Simulation summary

Calculations on Ag diffusion in bulk hcp Ru with PBEsol (remark: the same calculation in r2SCAN missed its lab check) yield an activation energy for migration of the Ag–vacancy pair on Ru sites of 2.45 eV.